According to HSE06 hybrid DFT, a neutral missing titanium atom (VTi) (site 1 of 2) in ZrTi4N2 in R-3m, rhombohedral (28-atom cell, from the pure elements) (remark: doubtful: it includes the strain energy of another functional's geometry) has a formation energy E_f of 2.93 eV.